DFT results

- amorphous oxide with a metal composition of In:Ga:Zn = 2:1:2, O atom (bonded to 3 In and 1 Zn; 3.06 Å from the defect) at an O vacancy holding one H (charge -1; as H on metal; the missing O was bonded to 3 In; nearest metals In at 2.1 Å, In at 2.1 Å, In at 2.2 Å, Ga at 3.3 Å and In at 3.3 Å): DFT (r2SCAN) (remark: such values missed their lab check; a learned potential made the glass; metals trap two of the electrons, and in HSE06 such forms are almost never as stable as charge +1) quadrupole coupling C_Q of ¹⁷O 1.79 MHz, field-gradient asymmetry η 0.36
- the gas-phase dissociative electron attachment e⁻ + Ir(CO)3(NO) → Ir(CO)3 + NO⁻: r²SCAN-D4//ωB97X-D3(BJ) (remark: not checked against measurements) thermochemical threshold energy at 0 K 2.08 eV